DFT results

wurtzite ZnO (P63mc), defect pair of Zn-site Cu and Zn-site Sn, charge +2, spin 1/2, about C1 symmetry, nucleus: Cu with 4 O at 1.89 to 2.30 Å, part of the defect and with the most spin by PBEsol on HSE06 geometries (remark: not checked against measurements) -> e²Qq/h for ⁶³Cu 55.0 MHz
zircon-type HfSiO4, Hf-site Cu, charge 0, spin 3/2, about Cs symmetry, nucleus: Cu with 6 O at 1.98 to 2.18 Å, part of the defect and with the most spin by PBEsol on HSE06 geometries (remark: not checked against measurements; a lower, rearranged state exists; the ground state is unsure) -> e²Qq/h for ⁶³Cu 6.26 MHz